Simulation summary

The (10-10) surface of Cs2SrMnBr6 (P-3m1) (6.7 Å film) was studied in WC, where its electron affinity χ equals 2.68 eV.

The (110) surface of Tl4ZrTe4 (C2/m) (8.1 Å film) was studied in LDA, where its electron affinity χ equals 3.81 eV.

a (112̄0)-oriented Cl₆LiPbRb surface (P312) (6.6 Å film) was studied in r²SCAN, where its electron affinity χ equals 5.83 eV.

Within HSE06, a (010)-oriented SeTe₄Zn₅ surface (Cm) (8.5 Å film) is found to have an electron affinity χ of 3.08 eV.

Within rVV10, a sheet of GeSSnTe (Pm) (1 layer) (remark: doubtful) is found to have an electron affinity χ of 4.34 eV.

Within r²SCAN, the (010) surface of K2PbSSe (P21/m) (10.8 Å film) is found to have an electron affinity χ of 2.35 eV.

a (110)-oriented In₂PSb surface (I4̄2d) (8.8 Å film) was studied in GGA-PBEsol, where its electron affinity χ equals 3.91 eV.

Within rVV10, a sheet of vanadium diselenide (VSe₂) (P6̄m2) (1 layer) is found to have an electron affinity χ of 5.38 eV.

Within GGA-PBEsol, a (100) film of CdCl₂F₂Rb₂ (about 9 Å thick (on the ordered crystal's own axes), with Zn for the outermost Cd) is found to have an electron affinity χ of 2.33 eV.

Within HSE06, a (100) film of BiCuO₃ (about 10 Å thick (on the ordered crystal's own axes), with P for the outermost Bi) (remark: doubtful) is found to have an electron affinity χ of 6.68 eV.

Within GGA-PBEsol, the (100) surface of Zr2N2O (I4/mmm) (10.0 Å film) is found to have an electron affinity χ of 2.72 eV.

a (100)-oriented Hg₂Te₃Zn surface (I4̄m2) (6.7 Å film) was studied in r2SCAN+D3(BJ), where its electron affinity χ equals 3.90 eV.